Computed values

We ran r2SCAN on C11b WSi2 with Cl substituted on Si sites at the (103)[010] symmetric tilt grain boundary (ground-state solute position, one solute per 1.00 nm² of boundary) and found that its minimum Cl-W distance from the solute is 2.48 Å, its minimum Cl-Si distance from the solute is 2.51 Å, its Bader charge on the Cl solute atom is -0.77 e and its Voronoi cell volume of the Cl solute is 14.7 Å^3.